{"compound": "gaseous Ru(CO)3", "system": "name: tricarbonylruthenium", "method": "binary-encounter-Bethe (BEB) theory on G0W0 levels//ωB97X-D3(BJ)", "remark": "not checked against measurements", "maximum total electron-impact ionization cross section [Å²]": 15.7, "electron energy at the ionization cross section maximum [eV]": 84}
{"compound": "gaseous GaCl(AsH3)", "system": "name: (arsine)chlorogallium", "method": "binary-encounter-Bethe (BEB) theory on G0W0 levels//ωB97X-D3(BJ)", "remark": "this method missed its lab check", "maximum total electron-impact ionization cross section [Å²]": 12.7}
{"compound": "gaseous SnCp", "system": "name: (cyclopentadienyl)tin", "method": "binary-encounter-Bethe (BEB) theory on G0W0 levels//ωB97X-D3(BJ)", "remark": "this method missed its lab check", "maximum total electron-impact ionization cross section [Å²]": 17.6}
{"compound": "gaseous PBr2", "system": "name: phosphorus dibromide", "method": "binary-encounter-Bethe (BEB) theory on G0W0 levels//ωB97X-D3(BJ)", "remark": "this method missed its lab check", "maximum total electron-impact ionization cross section [Å²]": 12.3}
{"compound": "gaseous GeMe3(NHMe)", "system": "name: trimethyl(methylamino)germane", "method": "binary-encounter-Bethe (BEB) theory on G0W0 levels//ωB97X-D3(BJ)", "remark": "this method missed its lab check", "maximum total electron-impact ionization cross section [Å²]": 19.3}
{"compound": "gaseous Al(NMe3)", "system": "name: (trimethylamine)aluminium", "method": "binary-encounter-Bethe (BEB) theory on Hartree-Fock orbitals with an ωB97M-V threshold", "remark": "this method missed its lab check", "maximum total electron-impact ionization cross section [Å²]": 15.9}
{"compound": "gaseous GaCl3(PH3)", "system": "name: trichloro(phosphine)gallium", "method": "binary-encounter-Bethe (BEB) theory on G0W0 levels//ωB97X-D3(BJ)", "remark": "this method missed its lab check", "maximum total electron-impact ionization cross section [Å²]": 17.6}
{"compound": "gaseous SiI2", "system": "name: diiodosilylene", "method": "binary-encounter-Bethe (BEB) theory on G0W0 levels//ωB97X-D3(BJ)", "remark": "this method missed its lab check", "maximum total electron-impact ionization cross section [Å²]": 15.2}
{"compound": "gaseous SiH2(vinyl)", "system": "name: dihydrido(vinyl)silicon", "method": "binary-encounter-Bethe (BEB) theory on G0W0 levels//ωB97X-D3(BJ)", "remark": "this method missed its lab check", "maximum total electron-impact ionization cross section [Å²]": 9.72}
{"compound": "gaseous CoHF2", "system": "name: difluorohydridocobalt", "method": "binary-encounter-Bethe (BEB) theory on G0W0 levels//ωB97X-D3(BJ)", "remark": "not checked against measurements", "maximum total electron-impact ionization cross section [Å²]": 6.28, "electron energy at the ionization cross section maximum [eV]": 121}
{"compound": "gaseous RuOCl3", "system": "name: trichlorooxoruthenium", "method": "binary-encounter-Bethe (BEB) theory on G0W0 levels//ωB97X-D3(BJ)", "remark": "not checked against measurements", "maximum total electron-impact ionization cross section [Å²]": 16.3, "electron energy at the ionization cross section maximum [eV]": 76}
{"compound": "gaseous NbCl3", "system": "name: niobium trichloride", "method": "binary-encounter-Bethe (BEB) theory on G0W0 levels//ωB97X-D3(BJ)", "remark": "not checked against measurements", "maximum total electron-impact ionization cross section [Å²]": 15.2, "electron energy at the ionization cross section maximum [eV]": 68}